Computed values

formula & symmetry & theory & remark & electron effective mass [m_e] \\
\hline
Ga2 Se1 Te2 & Imm2 & DFT-r2SCAN & doubtful & 0.16 \\